Task: estimate the DFT (PBEsol) result for InB3Sb4 (Cm).
Answer: DOS near E<sub>F</sub> (about ±0.2 eV) 0.145 states/eV per atom

Q: What does DFT (PBEsol) give for MgCuZn<sub>2</sub> (I-4m2)?
A: The DOS near E<sub>F</sub> (about ±0.2 eV) is 0.246 states/eV per atom, the average electron speed at the Fermi level is 11.29 10⁵ m/s, the Hill shear modulus is 20.11 GPa, the VRH-averaged elastic modulus E is 55.94 GPa, the single-crystal elastic constant C11 is 132.0 GPa and the single-crystal elastic constant C12 is 44.14 GPa.